DFT results

| formula | space group | method | remark | net spin moment [μB per atom] |
|---|---|---|---|---|
| H4Ti3Zr | Cmmm | PBEsol | - | 0.00 |
| CaY2Al2 | Pmmn | r2SCAN | - | 0.04 |
| Ca(OH)I | P63mc | r2SCAN+rVV10 | - | 0.00 |
| IrLaOs5Zr2 | I4mm | r2SCAN | the magnetic order is undecided | 0.07 |
| KLiBe2F6 | P42/nnm | r2SCAN+rVV10 | - | 0.00 |
| Mg2Pb (magnesium plumbide) | Pnma | r2SCAN | - | 0.00 |
| F6Na3Pb | R3 | rev-vdW-DF2 | the magnetic order is undecided | 0.08 |
| MgScZr2 | P4/mmm | r2SCAN | - | 0.00 |
| PdAs2O6 (palladium metaarsenate) | P-31m | r2SCAN | - | 0.00 |
| H4NPaY2 | R3m | r2SCAN | - | 0.00 |
| AgGaO6Se2 | P-3m1 | r2SCAN | - | 0.00 |
| BaHPbTl | P3m1 | r2SCAN+rVV10 | - | 0.00 |
| GeNbSb | P4/nmm | r2SCAN+rVV10 | - | 0.00 |
| AlLu | Cmcm | r2SCAN+rVV10 | - | 0.17 |
| CuGe2La | Cmcm | r2SCAN | - | 0.00 |
| La3MgSb2 | P-4m2 | r2SCAN | - | 0.27 |
| BaBiSb | P21/m | r2SCAN+rVV10 | - | 0.00 |
| LaMo2P2 | I4/mmm | r2SCAN | - | 0.00 |
| delta-gallium oxide | - | r2SCAN | - | 0.00 |
| MgIn2Se4 | P21/m | r2SCAN+rVV10 | - | 0.00 |
| CuCl (copper(I) chloride) | P42/ncm | r2SCAN | - | 0.00 |
| BBe3Si2Zr3 | P-62m | r2SCAN | - | 0.00 |
| NaGa4 | I4/mmm | r2SCAN | - | 0.00 |
| NaMgSb | Pnma | HSE06+D3 | - | 0.00 |
| N2O11Pt3 | P312 | r2SCAN+D4 | - | 0.00 |
| Ba2Bi3K3 | Fmmm | r2SCAN+rVV10 | - | 0.00 |
| K3Na3Sb2 | P21/m | r2SCAN+rVV10 | - | 0.00 |
| InO (indium monoxide) | Fm-3m | r2SCAN | - | 0.00 |
| F12Hg3Rb2Sn2 | R-3 | r2SCAN+rVV10 | - | 0.00 |
| NaAsF6 (sodium hexafluoroarsenate) | R-3 | HSE06 | - | 0.00 |
| AsLi2RbS4 | I-42m | r2SCAN | - | 0.00 |
| AcSbTe | P4/nmm | r2SCAN+rVV10 | - | 0.00 |